| crystal | case | method | remark | result |
|---|---|---|---|---|
| added chlorine atom in amorphous Ta$_{75}$Si$_{25}$ | averaged over structural models | DFT (r2SCAN) | not checked against measurements; a learned potential made the glass | zero-point energy correction to the activation energy for permeation, Cl$_2$(g) reference 0.02 eV |
| added sulfur atom in amorphous WN | averaged over structural models | DFT (r2SCAN) | not checked against measurements; an unconverged hop may be higher; a learned potential made the glass | zero-point correction to the activation energy of permeation (from triplet S2 gas) 0.03 eV |
| added sulfur atom in amorphous TiSi | averaged over structural models | DFT (r2SCAN) | not checked against measurements; one hop may have a higher saddle; an unconverged hop may be higher; a learned potential made the glass | zero-point correction to the activation energy of permeation (from triplet S2 gas) 0.02 eV |